| formula | system | functional | remark | isotropic hyperfine coupling constant of ¹⁷⁷Hf [MHz] | dipolar ¹⁷⁷Hf hyperfine coupling constant T (A∥ = a_iso + 2T) [MHz] |
|---|---|---|---|---|---|
| baddeleyite-type hafnium(IV) oxide | Sn–W complex (SnHf–WHf), charge +1, spin 1/2, about C1 symmetry, nucleus: Hf with 7 O at 2.03 to 2.24 Å, 3.29 Å from the atom with the most spin | PBEsol on HSE06 geometries | hardly checked against measurements for such a metal; the isotropic part lacks core polarization | 6.97 | 0.41 |